Computed values

Crystal	Theory	Remark	200 °C forward rate constant, log10(k/s⁻¹)	300 °C forward rate constant, log10(k/s⁻¹)	400 °C forward rate constant, log10(k/s⁻¹)	log10 of the reverse rate constant in s⁻¹ at 300 °C, per site at unit coverages
the reaction cyclo[CH(SiCl)CHCHCHCH]* → (Cp)* + SiCl* on Si-terminated TaSi2(10-12)	harmonic transition-state theory on RPBE//rev-vdW-DF2	-	7.7	8.9	9.7	4.9
loss of one N atom from adsorbed NCCN to the Ru(0001) surface, leaving CCN* and N*	harmonic transition-state theory on RPBE//rev-vdW-DF2	-	8.0	8.9	9.5	-3.0
the reaction IrH(CO)3* → Ir(CO)3* + H* on Al/Ir-terminated IrAl(110)	harmonic transition-state theory on r²SCAN+rVV10//rev-vdW-DF2	the same calculation in rev-vdW-DF2 missed its lab check on barriers	12.7	12.8	12.9	7.2
the reaction cyclo[CH(SiCl2)CHCHCHCH]* → cyclo[CH(SiCl)CHCHCHCH]* + Cl* on Si-terminated NbSi2(10-12)	harmonic transition-state theory on rev-vdW-DF2	this method missed its lab check on barriers	11.7	11.9	12.0	8.9